| formula | method | result |
|---|---|---|
| GdSi2 on Si(110) | r2SCAN meta-GGA | interfacial energy 0.782 J m-2 |
| Fd-3m NdPt2(111) on P-3m1 ZrSe2(0001) | r²SCAN+rVV10 | minimum atom–atom distance between film and substrate 2.47 Å; interface dipole barrier -2.34 eV |